Computed values

A 2D sheet of Li2PdI6 (P-31m) (layer count 1) was studied in HSE06+D3, where its EA equals 5.2 eV.
Within PBEsol+D3, the (010) surface of MgZnS2 (Pmc21) (6.8 Å film) is found to have an EA of 3.4 eV.
A (001)-oriented surface of GaMoO<sub>4</sub>F (P4/nmm, no. 129) (8.0 Å thick) was studied in DFT-r2SCAN, where its EA equals 4.8 eV.
Within mBEEF, the (110) surface of MgSnBi2 (I-42d) (14.2 Å film) is found to have an EA of 4.4 eV.
A (11-20)-oriented surface of Sr<sub>2</sub>Ag<sub>2</sub>PBi (P3m1, no. 156) (9.3 Å thick) was studied in DFT-PBEsol, where its EA equals 3.2 eV.
Within DFT-r2SCAN, a (010)-oriented surface of Sr<sub>2</sub>AlGeP (P2<sub>1</sub>/m, no. 11) (4.2 Å thick) is found to have an EA of 1.8 eV.
Within DFT-PBEsol, the (010) surface of double perovskite Ca2FeOsO6 (P21/c) (5.5 Å film) (remark: doubtful) is found to have an EA of 4.1 eV.
Within HISS+SOC, a (100)-oriented surface of HgTl<sub>4</sub>S<sub>2</sub> (P-1, no. 2) (11.6 Å thick) is found to have an EA of 3.3 eV.
A sheet of WMo4S4Se6 (Cm) (2 layers) was studied in HSE12 (remark: doubtful), where its EA equals 4.2 eV.
Within mBEEF, a (11-20)-oriented surface of BaPbF<sub>6</sub> (R-3, no. 148) (11.1 Å thick) is found to have an EA of 6.1 eV.
A (11-20) film of RbMgCrBr6 (about 10 Å thick) was studied in WC, where its EA equals 5.3 eV.
A (001)-oriented surface of IrAsTe (P2<sub>1</sub>/c, no. 14) (15.5 Å thick) was studied in DFT-HSE06, where its EA equals 4.5 eV.